Calculated properties

crystal  system  functional  remark  E_ads of the molecule (negative = bound) [eV]
non-crystalline SiO₂ with 4.1 surface OH groups per square nanometer  bis(ethylcyclopentadienyl)ruthenium adsorbed on a full inhibitor layer of CF3COOH (bound by CF3COOH + OH* → C2O2F3* + H2O; 3.4 per nm²), less one molecule per cell,, 1.45 nm² surface unit cell  optB88-vdW//r2SCAN+rVV10  not checked against measurements; one patch of a glass that a learned potential made; the slab has a lower form  -1.14